{"compound": "C12H16N2O12", "space_group": "P-1", "method": "r2SCAN+rVV10 shifted to the HSE06 gap", "refractive index at 589 nm for light polarized at 48° to a": 1.50, "refractive index at 589 nm at 38° to the c axis": 1.70, "n(589 nm) at 30° from the b axis": 1.75}
{"compound": "Rh4Si2Zn", "space_group": "P4/mmm", "method": "r2SCAN meta-GGA", "ε2^inter(3 eV)": 11, "ε2^inter(5 eV)": 6.6}
{"compound": "CaIn4SrY2", "space_group": "R-3m", "method": "r2SCAN meta-GGA", "N_4d(EF) of Sr in states/(eV·Sr atom)": 0.44, "N_3d(EF) of Ca in states/(eV·Ca atom)": 0.34, "N_4d(EF) of Y in states/(eV·Y atom)": 0.73, "N_5s(EF) of In in states/(eV·In atom)": 0.045, "N_5p(EF) of In in states/(eV·In atom)": 0.36}
{"compound": "vacancy-ordered double perovskite cesium palladium(IV) bromide", "space_group": "Fm-3m", "method": "r2SCAN+rVV10", "formation enthalpy [eV/atom]": -1.19}
{"compound": "Pd3Bi2Sb2", "space_group": "C2/m", "method": "r2SCAN meta-GGA", "unscreened plasma frequency [eV]": 4.93, "rms Fermi velocity ⟨v_F²⟩^(1/2) [×10⁵ m/s]": 7.02, "resistivity–mean free path product (ρλ) [×10⁻¹⁶ Ω m²]": 15.2, "minimum unscreened plasma frequency [eV]": 4.56, "largest principal plasma frequency [eV]": 5.19, "resistivity scaling figure of merit ρλ for the best axis [×10⁻¹⁶ Ω m²]": 13.4}
{"compound": "FeIn2Sc", "space_group": "Cmcm", "method": "r2SCAN meta-GGA", "shortest Fe–In distance [angstrom]": 2.69, "shortest Sc–Fe distance [angstrom]": 3.00}
{"compound": "Se3Sr", "space_group": "P21", "method": "r2SCAN+rVV10 shifted to the HSE06 gap", "refractive index n at 589 nm for polarisation normal to (100)": 3.38, "index of refraction for b-polarized light (589 nm)": 4.72, "index of refraction for c-polarized light (589 nm)": 5.78}
{"compound": "Cs10Te4Se", "space_group": "I4/m", "method": "r2SCAN+rVV10", "shortest Cs–Se distance [angstrom]": 3.67, "shortest Cs–Te distance [angstrom]": 3.81}
{"compound": "AcTe6Tl3U2", "space_group": "C2/m", "method": "r2SCAN+rVV10", "E_above_hull [meV atom⁻¹]": 15, "cohesive energy [eV/atom]": 4.16, "theoretical density [g/cc]": 7.78, "E_form (SOC) [eV/atom]": -0.937}
{"compound": "AlBaMg4", "space_group": "Pmma", "method": "r2SCAN meta-GGA", "spectral width of the hyperbolic regime [eV]": 0.00, "average interband ε₂ between 800 and 2500 nm": 40}
{"compound": "AlGa5La2", "space_group": "Amm2", "method": "r2SCAN meta-GGA", "450 nm reflectance [%]": 60, "550 nm reflectance [%]": 63, "633 nm reflectance [%]": 67, "650 nm reflectance [%]": 67}
{"compound": "Ba3PtAl10O20", "space_group": "C2/m", "method": "r2SCAN meta-GGA", "elastic constant C11 [GPa]": 197, "elastic constant C12 [GPa]": 84.7, "elastic constant C13 [GPa]": 83.4, "elastic constant C22 [GPa]": 224, "elastic constant C23 [GPa]": 99.7, "elastic constant C33 [GPa]": 242}
{"compound": "H4LiMnO14P4", "space_group": "P-1", "method": "HSE06 hybrid DFT", "calculated bandgap energy [eV]": 3.98}
{"compound": "TlCdRhCl6", "space_group": "P312", "method": "r2SCAN+rVV10", "E_above_hull [meV atom⁻¹]": 44, "cohesive energy [eV/atom]": 3.07, "theoretical density [g/cc]": 4.24, "E_form (SOC) [eV/atom]": -1.119}
{"compound": "AgF6Ni3O2", "space_group": "P-3m1", "method": "r2SCAN+U", "electric field gradient (EFG) Vzz at oxygen nuclei [×10²¹ V/m²]": -3.02, "asymmetry parameter of the electric field gradient at O": 0.00, "absolute value of eQV_zz/h at the oxygen nucleus [MHz]": 1.87, "highest O NQR frequency [MHz]": 0.561, "electric field gradient (EFG) Vzz at fluorine nuclei [×10²¹ V/m²]": -11.5, "asymmetry parameter of the electric field gradient at F": 0.28}
{"compound": "CaO6PdY2", "space_group": "P21/c", "method": "r2SCAN meta-GGA", "B/G": 2.34, "longitudinal elastic wave velocity (vl) [km/s]": 6.44, "shear-wave speed cs [km/s]": 3.36, "mean sound velocity vm [km/s]": 3.76, "Debye temp. [K]": 481, "minimum phonon thermal conductivity [W/(m K)]": 1.4}